Simulation summary

Compound & Theory & Remark & E_sheet + E_free atom − E_sheet+atom at the most stable site [eV] & Saddle-point energy for passing through, measured from the free-atom limit [eV] & Energy of the lowest-energy site referenced to the adatom on the pristine sheet [eV] & Transition-state energy of through-layer migration, adatom on the pristine layer as reference [eV] \\
\hline
one Bi atom on free-standing monolayer 1T-SnS2 with two S vacancies, one in each face and as close as they can be & RPBE on r2SCAN+rVV10 geometries & the same calculation in r2SCAN+rVV10 missed its lab check & 1.38 & 0.53 & -0.94 & 0.97 \\